| compound | method | calculated lower sheet's gap [eV] | calculated upper sheet's gap [eV] |
|---|---|---|---|
| 1L-phosphorene/1L-PdSe₂ | HSE06 with r2SCAN's spin-orbit shift | 2.252 | 1.554 |
| ZrSSe on WS2 | HSE06 with r2SCAN's spin-orbit shift | 2.044 | 1.376 |